1. Pt2Au(100) slab (space group I4/mmm), 8.4 Å film: DFT-HSE06 (remark: doubtful: it includes the strain energy of another functional's geometry) E_surf 1.66 J m⁻²